[HSE06 on r2SCAN geometries] a-InGaO (In:Ga = 2:1), O atom (bonded to 3 In and 1 Ga at 1.89 to 2.49 Å), non-defective cell, melt-quench realization 7 (remark: such values missed their lab check; a learned potential made the glass): quadrupole coupling C_Q of ¹⁷O = -4.27 MHz